Calculated properties

Crystal  Case  Functional  Remark  ΔBE(Hf 4f7/2) vs. the substrate peak [eV]
hydroxylated m-HfO$_2$($\bar{1}$11) with terminal and bridging OH coverages of 2.3 and 2.3 nm⁻²  surface Hf atom (bonded to 6 O, and to O of the adsorbate; 1.6 Å below the adsorbate-free surface's top heavy atom) beside the adsorbed product of the step O-Zr(C5H5)(NMe2)2* + H2O → O-Zr(C5H5)(NMe2)(OH)* + HNMe2 (earlier: ZrCp(NMe2)3 binds at O-H and loses NMe2 as HNMe2), coverage 0.76 × 10¹⁴ cm⁻²  PBEsol ΔSCF on r2SCAN+rVV10 geometries  its lab check passed, but had no case like this; the product may have lower forms; less sure for a transition metal in a compound  0.15